r2SCAN+rVV10 run on fcc Rh (111)/orthorhombic InS (010) stack, coincidence cell 2 (remark: this method failed a lab check: work of separation) finished: work of separation per unit area = 2.53 J m⁻²
r2SCAN+rVV10 with HSE06 band edges run on C2/m SrBi2O4(100) on Pnma GdAlO3(001) (remark: 4f levels left out) finished: barrier height for holes going from SrBi2O4 to GdAlO3 = 1.02 eV, barrier height for electrons going from GdAlO3 to SrBi2O4 = -2.28 eV